Computed values

At the ωB97X-D3(BJ) level, gaseous BPhCl2⁻ (doublet, anion of: dichloro(phenyl)borane) shows a ZPVE of 2.603 eV. According to transition-state theory with Eckart tunneling on ωB97M-V//ωB97X-D3(BJ), the gas-phase ligand exchange Sc(acac)3 + BH3 → ScH(acac)2 + BH2OC(CH3)(CHC(CH3)(O)) (acac: acetylacetonate) (remark: not checked against measurements) has a log₁₀[k$_{∞}$(100 °C)/(cm³ molec⁻¹ s⁻¹)] of -27.9, a log₁₀[k$_{∞}$(200 °C)/(cm³ molec⁻¹ s⁻¹)] of -25.0, a log₁₀[k$_{∞}$(300 °C)/(cm³ molec⁻¹ s⁻¹)] of -23.1 and a log₁₀[k$_{∞}$(400 °C)/(cm³ molec⁻¹ s⁻¹)] of -21.7. At the r²SCAN on r²SCAN+rVV10 geometries level, a free-standing (101) film of 8 cation layers cut from polar orthorhombic (Pca21) HfO2 (polar axis c, with 1 × (F⁻ added on the positive face and O replaced by F on the negative face) per 36 Å² cell) (remark: not checked against measurements; the bare film is only metastable) shows a total-energy change from the pristine slab per charge pair introduced at the surfaces, with HF as reactant and H$_{2}$O as product (negative = exothermic) of -4.396 eV. At the PBE0-D3(BJ) on r²SCAN+rVV10 geometries level, the reaction Si-N + H2 → Si-H + H-N of one molecule with one Si-N bond in amorphous-phase Si$_{4}$O$_{5}$N$_{2}$ (N bound to 3 Si is displaced from Si with 1 O and 3 N ligands, at a single representative 1.71 Å bond forming Si–N–Si angles of 113° and 119°) (remark: a learned potential made the glass; the attacked bond doesn't fully break) shows a computed transition-state band gap at Γ of 5.98 eV and a computed Γ-point band gap of the product supercell of 5.90 eV. At the DD-PBE0 on HSE06 geometries level, Mn on Ga's site next to a vacancy of N in wurtzite GaN in P63mc (charge 0, spin 5/2, about Cs symmetry, nucleus: Ga with 4 N at 1.94 to 1.97 Å, 5.13 Å from the atom with the most spin) (remark: the isotropic part lacks core polarization) shows an isotropic hyperfine parameter a(⁶⁹Ga) of 4.93 MHz and an anisotropic part (A∥ − a$_{iso}$)/2 of the ⁶⁹Ga hyperfine interaction of 0.56 MHz. At the HSE06//r²SCAN+rVV10 level, the reaction 1/2 S2(g) → S(surface) on 4H polytype SiC(11$\bar{2}$0), adsorbed S coverage 3.7 nm⁻² on the initially clean surface (surface unit cell of 1.07 nm²) (remark: r2SCAN+rVV10 missed its lab check on metals) shows a mean reaction energy between zero coverage and this coverage of -2.22 eV and a mean differential reaction energy over the coverage step from 0.9 per nm² to this coverage of -2.30 eV. At the LAK on r²SCAN geometries level, an O atom (bonded to 3 In; to 4 In without the defect; 2.76 Å from the defect) at an O vacancy holding one H (charge +1; as H on metal; the missing O was bonded to 3 In; nearest metals In at 1.7 Å, In at 2.0 Å, In at 3.3 Å, Zn at 3.5 Å and In at 3.6 Å) in amorphous In-Zn oxide (In:Zn = 2:1) (remark: such values missed their lab check; a learned potential made the glass; includes a lasting rearrangement of the glass) shows a ¹⁷O QCC (C_Q) of 4.35 MHz. At the optB88-vdW//rev-vdW-DF2 level, the reaction Cu(C2H5)* → Cu(C2H4)* + H* on Al/Cu-terminated θ-CuAl2(101) (remark: this method puts whole depositions too far uphill) shows a surface reaction energy ΔE, each adsorbate in its own cell of 0.34 eV. At the LAK on r²SCAN geometries level, an O atom (bonded to 3 Ga; 3.30 Å from the defect) at an O vacancy (charge 0; the missing O was bonded to 3 Ga; nearest metals Ga at 1.4 Å, Ga at 1.7 Å, Ga at 2.5 Å, Ga at 3.3 Å and Ga at 3.4 Å) in Ga$_{2}$O$_{3}$ with an amorphous structure (remark: such values missed their lab check; a learned potential made the glass) shows a ¹⁷O QCC (C_Q) of 6.48 MHz. According to r²SCAN+rVV10, one Cr atom on free-standing monolayer h-BN with a single B vacancy, at 2% biaxial tension (remark: this method missed its lab check) has a lowest-energy-site energy with respect to an adatom on the pristine monolayer of -8.92 eV and an energy relative to an adatom on the pristine sheet at the transition state for passing through of -7.65 eV. According to r²SCAN+rVV10, single Mo adatom on a free-standing pristine 1T-PtS$_{2}$ monolayer (remark: this method missed its lab check; at its deepest site the atom has taken the place of one Pt, which it pushed off) has an E$_{bind}$ at the most favourable binding site, free-atom reference, positive when bound of 4.12 eV and a most favourable site energy per Mo atom relative to bulk Mo of 1.88 eV. According to RPBE, a substitutional phosphorus impurity at the selenium site (P$_{\mathrm{Se}}$) in 2H-WSe$_{2}$ (C_3v-symmetric center with charge 0, 2H host at measured lattice parameters) has a mean P–W distance (defect P to 3 W neighbours) of 2.419 Å.